DFT results

- Sn2Ta2S7Se (space group No. 156), under 2 GPa: HSE12s density of states N(E) averaged over approximately E_F ± 0.4 eV 0.250 states/eV per atom
- GaInB2P4 (space group No. 1): hybrid DFT (HSE06) atomic volume 16.6 A^3/atom
- AlNi12P3 (space group No. 123): optB88-vdW density of states N(E) averaged over approximately E_F ± 0.4 eV 0.758 states/eV per atom
- Ta3Pd2PtIn3 (space group P-62m): MACE-MPA-0 (machine-learned potential) formation energy -0.11 eV per atom
- GaBN2 (space group No. 115): PET-MAD-S 1.6+D3(BJ) (machine-learned potential) atomic volume 8.3 A^3/atom
- C2MgN2Se2 (space group P21/c), at 1.5 GPa: r²SCAN+D3(BJ) (remark: doubtful) conduction-band effective mass 1.69 m0
- MgTiCdGa (space group Pmmm), -1.5% biaxial strain in the (010) plane, other dimensions held: DFT (r2SCAN) 589 nm reflectivity 48.15 %, index of refraction at 589 nm 3.311, Im(ñ) at 589 nm 2.638, index of refraction at 193 nm 0.826, Im(ñ) at 193 nm 2.594
- InRhCe (space group No. 189), +0.75% isotropic strain within the (0001) plane: DFT (r2SCAN) atomic volume 21.9 A^3/atom